Simulation summary

Task: estimate the transition-state theory on r²SCAN+rVV10 result for HfCl4 adsorbed on a full inhibitor layer of diethyl sulfide (bound by Et2S → C2H5S* + C2H5*; 2.5 per nm²), less one molecule per cell, on Ru (0001), bare (surface cell area 1.57 nm², p = 10 Pa) (remark: not checked against measurements; with estimated vibrations).
Answer: base-10 logarithm of the equilibrium fractional coverage of the intact adsorbate at 250 °C, without reactions 0.0

Task: estimate the transition-state theory on optB88-vdW//r²SCAN+rVV10 result for HfCl4 adsorbed on a full inhibitor layer of butyl(dimethylamino)dimethylsilane (bound by SiMe2(nBu)(NMe2) + H* → SiC6H15* + C2H7N; 2.1 per nm²) on a-SiO₂ slab with 4.1 surface OH per nm² (surface cell area 1.45 nm², p = 10 Pa) (remark: not checked against measurements; one patch of a glass that a learned potential made; the slab has a lower form; with estimated vibrations).
Answer: base-10 logarithm of the equilibrium fractional coverage of the intact adsorbate at 250 °C, without reactions -4.6